S1 Se1 Sn1 (Cm) (under uniaxial strain of -2% in the [010] direction) was studied in PBE+D3(BJ), where its longest distance from Sn to its first shell of neighbours equals 2.722 Å.
the lead tin oxide PbSnO2 (Pma2) was studied in rev-vdW-DF2, where its longest distance from Sn to its first shell of neighbours equals 2.412 Å.
intermetallic Mo3Fe3Sn2 (Amm2) was studied in DFT-PBEsol, where its longest distance from Sn to its first shell of neighbours equals 2.932 Å.
Within DFT-PBEsol, Ge1 Si4 Sn1 (Imm2) is found to have a longest distance from Sn to its first shell of neighbours of 2.550 Å.